DFT results

With r2SCAN, we obtain for hexagonal Ti2AlB6 (space group P6/mmm) (remark: metallic, and in good metals electrons carry most of the heat) a bulk/shear modulus ratio of 1.09, a compressional wave velocity of 11.5 km s⁻¹, a v_t of 7.38 km s⁻¹, a Debye velocity of 8.11 km s⁻¹, a Debye temperature (Θ_D) of 1186 K and a minimum lattice thermal conductivity of 3.5 W/(m·K).